With transition-state theory on optB88-vdW//r2SCAN+rVV10 (no better than guessing on published processes), we obtain for the initial uptake of MoCl5 after the inhibitor butanal (100 Pa; a full layer wherever it stays) on bare TiN(100) versus amorphous SiO2 with 4.1 OH per nm² (precursor supplied at 10 Pa) (remark: r2SCAN+rVV10 missed its lab check on sticking probabilities; first steps on ideal surfaces, not a film's selectivity; one patch of a glass that a learned potential made; the limits are for a further step that takes 1 s or no time; the slab has a lower form; this approach missed its lab check on selectivity; uptake on SiO2 may be too low; uptake on TiN(100) is rough) a lower limit of the base-10 logarithm of the rate of uptake on TiN(100) relative to that on SiO2 at 250 °C of -8.1, a lower limit of the base-10 logarithm of the rate of uptake on TiN(100) relative to that on SiO2 at 400 °C of -7.0, a lower limit of the base-10 logarithm of the rate of uptake on TiN(100) relative to that on SiO2 at 550 °C of -5.9, an upper limit of log10 of the uptake rate on TiN(100) over that on SiO2 at 250 °C of -0.2, an upper limit of log10 of the uptake rate on TiN(100) over that on SiO2 at 400 °C of -0.9 and an upper limit of log10 of the uptake rate on TiN(100) over that on SiO2 at 550 °C of -1.2.